Computed values

DFT (PBEsol) predicts that KFeMo2O8 (P-3m1) has a maximum local spin moment of 3.883 μB. r2SCAN meta-GGA gives rubidium manganese oxide (Rb2Mn3O4) (P-1) (remark: not the ground state) a maximum local spin moment of 4.177 μB. DD-RSH-CAM gives a neutral germanium monovacancy in Ge1 Si7 (P-4m2) (64-atom host supercell) a maximum local spin moment of 0.000 μB. HSE06 hybrid DFT predicts that manganese platinum selenide (MnPtSe4) (C2/m) (remark: not the ground state) has a maximum local spin moment of 3.801 μB. HSEsol gives the (010) surface plane of lithium manganese fluoride (LiMnF4) (P2_1/c) (7.0 Å thick film) a maximum local spin moment of 3.454 μB. HSE06 hybrid DFT gives a sulfur-on-bromine substitution in Ba2 Br2 Hg1 O2 (C2/m) (sublattice concentration 1/8) (remark: doubtful) a maximum local spin moment of 0.712 μB. DFT (PBEsol) gives a neutral tin monovacancy in palladium tin selenide (PdSnSe3) (C2/m) (30-atom host supercell) a maximum local spin moment of 0.000 μB. OFR2 gives titanium vanadium oxide (TiVO3) (R3c) (remark: not the ground state) a maximum local spin moment of 2.213 μB. DFT (PBEsol) gives barium iron tantalate (Ba2FeTaO6) (Fm-3m) (remark: not the ground state) a maximum local spin moment of 3.924 μB. vdW-DF2 predicts that InMnBr3 (Pnma) has a maximum local spin moment of 4.374 μB. r2SCAN+rVV10 predicts that barium lanthanum ruthenium oxide (BaLa2RuO6) (R-3) has a maximum local spin moment of 1.356 μB. r2SCAN meta-GGA predicts that a neutral arsenic monovacancy in Al3 As1 P2 (P3m1) (24-atom host supercell) has a maximum local spin moment of 0.070 μB. HSE06 hybrid DFT gives FeBi2O6 (P42/mnm) a maximum local spin moment of 2.107 μB. MVS predicts that the (10-11) surface plane of calcium iridium oxide (CaIr2O6) (P-31m) (9.9 Å thick film) has a maximum local spin moment of 1.055 μB. Experiment gives NiO (R-3m) an ordered moment of 1.8 μB (NaCl type, rhombohedrally distorted, for Ni). DFT (PBEsol) gives nickel oxide (NiO) (R-3m) a maximum local spin moment of 1.307 μB. HSE06 hybrid DFT gives a sheet of U4O8Br3Cl a maximum local spin moment of 1.057 μB.